HfGeO4 (I41/a), P substituting for Ge, 1 in 8 by HSE -> calculated largest energy gap near the Fermi level 5.751 eV, calculated E_gap (HOMO-LUMO) 0.000 eV
vanadium cobalt silicide (VCo₂Si₃) (#160), Ni incorporated on the Co sublattice (Ni_Co) (next to 7 Si and 1 V), 1 in every 8 substituted by WC -> DOS within ~0.4 eV of EF 0.409 states/eV per atom
Ru-Co-Al compound RuCo₂Al₃ (#123), Pt incorporated on the Ru sublattice (Pt_Ru), 1 in every 4 substituted by r²SCAN -> DOS within ~0.4 eV of EF 0.371 states/eV per atom
potassium cadmium zinc arsenide (KCd₂Zn₂As₃) (#166) by HSE -> length of lattice vector a 4.259 Å, c-axis length 37.84 Å, density 5.191 g/cc, nearest-neighbor distance averaged over all atoms 2.682 Å, min. internuclear distance 2.484 Å
indium aluminum nitride (InAl₂N₃) (#44), (010) surface plane, film 14.6 angstroms in thickness by r²SCAN -> E_vac − E_CBM 4.07 eV
titanium nickel silicide (TiNiSi₄) (#12), neutral Ni-on-Si antisite defect (Ni_Si) (next to 3 Si and 4 Ti), periodic cell with 36 atoms by BEEF-vdW -> DOS within ~0.4 eV of EF 0.410 states/eV per atom
Y-Pt-Ni compound YPtNi (#189), (101̄0) surface plane, film 5.9 angstroms in thickness by GGA-PBEsol -> DOS within ~0.2 eV of EF 0.885 states/eV per atom
Co-Ga-Sn compound CoGaSn (#216), Si incorporated on the Ga sublattice (Si_Ga), 1 in every 8 substituted by GGA-PBEsol -> substitutional energy -0.11 eV
In₂Ga₂STe₃ (#160), (112̄0) surface plane, film 8.3 angstroms in thickness by AM05 -> calculated energy band gap 0.00 eV
Ga₂Al₃BSb₄As₂ (#8) by HSE -> calculated energy band gap 0.80 eV
Ir-Zn compound Ir₃Zn (#187) by r²SCAN -> length of lattice vector a 2.738 Å, c-axis length 8.696 Å
Ca-Pd-Ag compound Ca₅PdAg₄ (#123), (101) surface plane, film 3.5 angstroms in thickness by GGA-PBEsol -> γ_surf 0.88 J/m^2